First-principles data

Calculations on the initial uptake of MoOCl4 with no inhibitor on clean Mo(110) vs. amorphous HfO2 with 6.7 OH/nm² (partial pressure of the precursor: 10 Pa) with transition-state theory on rev-vdW-DF2//r²SCAN+rVV10 (no better than guessing on published processes) (remark: this method missed its lab check on sticking probabilities; first steps on ideal surfaces, not a film's selectivity; one patch of a glass that a learned potential made; the limits are for a further step that takes 1 s or no time; this approach missed its lab check on selectivity; uptake on HfO2 may be too low; uptake on Mo(110) may be too high) yield a lower limit of log_10[R_uptake(Mo(110))/R_uptake(HfO2)] at 550 °C of 3.5 and an upper limit of log10 of the uptake rate on Mo(110) over that on HfO2 at 550 °C of 5.3.